Calculated properties

C diffusion along the Σ13 (510)[001] symmetric tilt grain boundary in bcc Mo | DFT (PBEsol) (remark: the same calculation in r2SCAN missed its lab check) | ΔE_sub of C relative to the most stable C state there 1.80 eV | energy difference between interstitial C and the most stable state of C there 0.00 eV
C diffusion along the Σ13 (510)[001] symmetric tilt grain boundary in fcc Cu | r2SCAN meta-GGA (remark: this method missed its lab check) | ΔE_sub of C relative to the most stable C state there 0.70 eV | energy difference between interstitial C and the most stable state of C there 0.00 eV